Computed values

Compound, Space group, System, Theory, Remark, Result, observed
VW3Ge2Si6, Cm, -, PET-MAD-S 1.6 (machine-learned potential), without LO-TO splitting, highest zone-center phonon 426 cm⁻¹, -
Sr2TiRuO6, P4/mbm, -, GGA-PBE, -, density 5.678 g/cm³; mean distance to the nearest neighbour 2.102 Å; lattice constant a 5.551 Å; lattice constant c 7.977 Å, -
TiAl, P-6m2, +1% biaxial strain in the (0001) plane, GGA-PBE, -, lattice constant a 2.911 Å; lattice constant c 4.615 Å; density 3.668 g/cm³; mean distance to the nearest neighbour 2.855 Å; shortest distance from Ti to its first shell of neighbours 2.855 Å; longest distance from Ti to its first shell of neighbours 2.911 Å, unstrained TiAl (P4/mmm): density = 3.9 g/cm³
ZrMoN2, P-3m1, under uniaxial strain of -2% in the [0001] direction, PET-OMat-S (machine-learned potential), -, "energy relative to the unstrained cell 4.567 meV/atom; uniaxial stress, positive in tension -6.391 GPa", -